Calculated properties

Formula, Symmetry, System, Functional, Remark, Result
trigonal GeSi5C5Sn, P3m1, "Sb on the Si site (site 1 of 5), 1 in 15", PET-OMat-S (machine-learned potential), -, substitutional energy 3.42 eV
hexagonal SnGe2, P-6m2, "neutral Ge interstitial, 36-atom cell", PBE+D3(BJ), doubtful, net μ_spin per cell 0.331 μ_B; maximum site-projected spin moment 0.044 μ_B
(100) orthorhombic HgGeSe2 surface, Pmn2_1, 7.8 Å film, PW91, -, calculated lowest direct band-gap energy E_dir 0.471 eV
(11-20) trigonal BaMg2P2 surface, P-3m1, 11.0 Å film, PBE0@PBE, -, E_vac − E_VBM 4.77 eV